Cr2FeRuN (P4/mmm), at 4.5 GPa; PBEsol; electronic DOS in a window of about ±0.2 eV centered on the Fermi energy: 1.169 states/eV per atom
Mo3Re (P4/mmm); r2SCAN; electronic DOS in a window of about ±0.2 eV centered on the Fermi energy: 0.798 states/eV per atom; mean Fermi velocity ⟨vF⟩: 5.547 10⁵ m/s
SnTe4Zr, two-dimensional crystal; PBEsol; electronic DOS in a window of about ±0.2 eV centered on the Fermi energy: 0.319 states/eV per atom
AgCo2Cu3 (Pm), constrained to the Pt2AgCu3 lattice; RPBE; electronic DOS in a window of about ±0.2 eV centered on the Fermi energy: 0.922 states/eV per atom; spin polarisation in the vicinity of the Fermi level: -63.82 %; largest local spin magnetic moment μ_spin: 1.829 Bohr magnetons
body-centered tetragonal Sn (I4/mmm); PBE; electronic DOS in a window of about ±0.2 eV centered on the Fermi energy: 0.550 states/eV per atom; mean Fermi velocity ⟨vF⟩: 14.83 10⁵ m/s; shear modulus (VRH average): 7.95 GPa; polycrystalline Young's modulus (Hill): 22.57 GPa; C11: 54.34 GPa; C12: 49.08 GPa; vs lab value: Sn (I41/amd): shear modulus = 20.8 GPa, Young's modulus = 44.3 GPa (298 K, commercially pure)
1T-PtSe2, ε_[0001] = +1%, uniaxial; r2SCAN; electronic DOS in a window of about ±0.2 eV centered on the Fermi energy: 0.192 states/eV per atom; mean Fermi velocity ⟨vF⟩: 4.510 10⁵ m/s
CoFe5 (P-3m1), biaxial ε∥ = -0.8%, (0001) plane; r2SCAN; electronic DOS in a window of about ±0.2 eV centered on the Fermi energy: 0.776 states/eV per atom; spin polarisation in the vicinity of the Fermi level: -67.11 %; largest local spin magnetic moment μ_spin: 2.725 Bohr magnetons
CHfN4Ti4 (Imm2); SCAN; electronic DOS in a window of about ±0.2 eV centered on the Fermi energy: 0.350 states/eV per atom
Ge, sheet; RPBE; electronic DOS in a window of about ±0.2 eV centered on the Fermi energy: 0.219 states/eV per atom
L12 Co3Nb (Pm-3m); PBE; electronic DOS in a window of about ±0.2 eV centered on the Fermi energy: 1.010 states/eV per atom; mean Fermi velocity ⟨vF⟩: 2.521 10⁵ m/s
ordered WSe0.5Te1.5, two-dimensional crystal, biaxially strained in plane by -0.75%; PBEsol (remark: doubtful); electronic DOS in a window of about ±0.2 eV centered on the Fermi energy: 0.142 states/eV per atom
Pd6ScTa (P4/mmm), ε = +4.5% along [001], all other strain components zero; LDA (remark: doubtful); electronic DOS in a window of about ±0.2 eV centered on the Fermi energy: 0.240 states/eV per atom